{"formula": "TbNiGa", "sg": "Pnma", "case": "(001) slab, Tb termination above Ni", "xc": "r2SCAN", "Δz of surface Tb (positive away from the slab center) [Å]": -0.15}
{"formula": "α-AgF2", "sg": "Pbca", "case": "(010) slab, F termination above Ag", "xc": "r2SCAN", "Δz of surface F (positive away from the slab center) [Å]": -0.06}
{"formula": "Ir3Si4", "sg": "Pnma", "case": "(001) surface, ending in Ir over Si and IrSi", "xc": "r2SCAN", "Δz of surface Ir (positive away from the slab center) [Å]": -0.35}
{"formula": "Ca5As4P4", "sg": "C2/m", "case": "(010) slab, Ca termination above CaAs2", "xc": "r2SCAN", "Δz of surface Ca (positive away from the slab center) [Å]": -0.20}
{"formula": "Sc2O2S", "sg": "P63/mmc", "case": "(10-12) slab, Sc termination above O", "xc": "r2SCAN", "Δz of surface Sc (positive away from the slab center) [Å]": -0.34}
{"formula": "Zr2Sb2S7", "sg": "Imm2", "case": "(010) slab, S termination above Sb and 2 S", "xc": "r2SCAN+rVV10", "Δz of surface S (positive away from the slab center) [Å]": 0.61}
{"formula": "RuMo2S4", "sg": "P-1", "case": "(100) slab, S termination above MoS", "xc": "r2SCAN", "Δz of surface S (positive away from the slab center) [Å]": 0.04}
{"formula": "Zr6CN", "sg": "P-31c", "case": "(0001) slab, half a layer of N termination above 3 Zr", "xc": "r2SCAN", "Δz of surface N (positive away from the slab center) [Å]": -0.44}
{"formula": "Ag3F4", "sg": "P63/m", "case": "(0001) slab, Ag3F4 termination above Ag3F4", "xc": "r2SCAN", "Δz of surface Ag (positive away from the slab center) [Å]": 0.03}
{"formula": "borcarite Ca4Mg[B4O6(OH)6](CO3)2", "case": "(110) slab, O termination above H", "xc": "r2SCAN+rVV10", "Δz of surface O (positive away from the slab center) [Å]": -0.33}
{"formula": "YAg(CO3)2", "sg": "C2/c", "case": "(11-1) slab, YCO2 termination above O", "xc": "r2SCAN", "Δz of surface C (positive away from the slab center) [Å]": 0.36, "Δz of surface Y (positive away from the slab center) [Å]": -0.14}
{"formula": "ZnInON", "sg": "Pmc21", "case": "(110) slab, ZnInON termination above ZnInON", "xc": "r2SCAN", "Δz of surface Zn (positive away from the slab center) [Å]": -0.24, "Δz of surface N (positive away from the slab center) [Å]": 0.28, "Δz of surface O (positive away from the slab center) [Å]": -0.08, "Δz of surface In (positive away from the slab center) [Å]": -0.36}
{"formula": "Ho3GaO6", "sg": "Cmc21", "case": "(110) slab, O termination above Ho", "xc": "r2SCAN", "Δz of surface O (positive away from the slab center) [Å]": -0.20}
{"formula": "La3Pt4", "sg": "R-3", "case": "(10-11) surface, ending in half a plane of Pt over Pt and La", "xc": "r2SCAN", "Δz of surface Pt (positive away from the slab center) [Å]": -0.31}
{"formula": "FeRh4Ge2", "sg": "R-3m", "case": "(10-11) slab, Rh termination above Ge, Rh and Fe", "xc": "r2SCAN", "Δz of surface Rh (positive away from the slab center) [Å]": -0.11}
{"formula": "ordered Ga0.75Al0.25P", "sg": "P-43m", "case": "(210) slab, half a layer of GaAl termination above 2 P", "xc": "r2SCAN", "Δz of surface Ga (positive away from the slab center) [Å]": -0.78, "Δz of surface Al (positive away from the slab center) [Å]": -1.00}
{"formula": "BaRuZn2Ga", "sg": "P4/mmm", "case": "(001) slab, half a layer of BaGa termination above RuZn2", "xc": "r2SCAN", "Δz of surface Ba (positive away from the slab center) [Å]": -0.43, "Δz of surface Ga (positive away from the slab center) [Å]": -0.09}
{"formula": "D019 Fe3Sn", "case": "(10-11) slab, 2 Fe termination above Sn", "xc": "r2SCAN", "Δz of surface Fe (positive away from the slab center) [Å]": -0.27}
{"formula": "Co7Ga", "sg": "Fm-3m", "case": "(110) surface, ending in half a plane of Co over Co3Ga", "xc": "r2SCAN", "Δz of surface Co (positive away from the slab center) [Å]": -0.26}
{"formula": "Sr2B2O5", "sg": "P21/c", "case": "(001) surface, ending in O over O and B", "xc": "r2SCAN", "Δz of surface O (positive away from the slab center) [Å]": -0.85}
{"formula": "ScPtGe", "sg": "Pnma", "case": "(100) slab, half a layer of Sc termination above PtGe", "xc": "r2SCAN", "Δz of surface Sc (positive away from the slab center) [Å]": -0.42}
{"formula": "Fe5Al8", "sg": "I-43m", "case": "(100) surface, ending in 4 Al over 2 Fe", "xc": "r2SCAN", "Δz of surface Al (positive away from the slab center) [Å]": -0.09}
{"formula": "ZnInAlO4", "sg": "Cmcm", "case": "(110) surface, ending in ZnAl over O", "xc": "r2SCAN", "Δz of surface Zn (positive away from the slab center) [Å]": -0.24, "Δz of surface Al (positive away from the slab center) [Å]": -0.38}
{"formula": "Lu2Cr2C3", "sg": "C2/m", "case": "(001) slab, Lu termination above C", "xc": "r2SCAN", "Δz of surface Lu (positive away from the slab center) [Å]": -0.07}